Calculated properties

According to DFT (r2SCAN), tetragonal TaO₂ (I4₁/a) (+3% shear strain between [110] and [001]) (remark: without LO-TO splitting) has a highest zone-center phonon frequency of 793 cm⁻¹.